one He atom on free-standing monolayer h-BN with a four-atom hole (one N and its three neighbours) whose 6 rim atoms are replaced by O, in its physisorption well | r2SCAN+rVV10 | theoretical E$_{g}$ at Γ (68-atom periodic sheet) 5.38 eV
single CH$_{4}$ molecule on freestanding monolayer h-BN with a pore formed by removing one N atom and its three neighbors and replacing the 6 edge atoms with O, in its physisorption well | HSE06-D3(BJ) on r2SCAN+rVV10 geometries | theoretical E$_{g}$ at Γ (68-atom periodic sheet) 5.84 eV